Computed values

[PET-OMat-S (machine-learned potential)] Ta2NbRu2Cu (space group P4mm) (remark: doubtful: it relaxed to a cell whose proportions differ from the given one's by over 8%): volume per atom = 15.7 Å3/atom